Simulation summary

According to HISS, a freestanding sheet of orthorhombic BiSbTe3 (Pmn21) (2L) has an E_vac − E_VBM of 5.27 eV.

According to LDA, the (100) surface plane of tetragonal KMoPO5Cl (P4/nmm) (d_slab = 6.4 Å) has an E_vac − E_VBM of 4.76 eV.

According to r2SCAN+SOC, the (100) surface plane of tetragonal BaAlSiF (P4/nmm) (d_slab = 12.6 Å) has an E_vac − E_VBM of 3.23 eV.

According to vdW-DF2, neutral Zn_{Sn} (site 2 of 4) in a sheet of MgSn4ZnO6 (36-site supercell) (remark: doubtful) has an E_vac − E_VBM of 5.37 eV.